Computed values

DFT (LDA) run on cubic Y₂CuGa in Fm-3m finished: volume = 20.5 Å³ per atom
PET-OMAD-S (machine-learned potential) run on monoclinic Ir₄Tl₄AlB in C2/m finished: bulk modulus B_0 = 137 GPa
DFT (r2SCAN) run on Ba3Sr3As2PBr3 in Cm finished: theoretical density = 4.257 g/cm^3, mean nearest-neighbour distance = 3.167 Å, lattice constant a = 8.030 Å, unit-cell parameter b = 13.91 Å, cell length c = 8.108 Å, lattice angle β of the conventional cell = 109.3 degrees
hybrid DFT (HSE06) run on orthorhombic SnSSe in I2₁2₁2₁, using the GeSSe cell parameters finished: calculated minimum direct band gap = 2.501 eV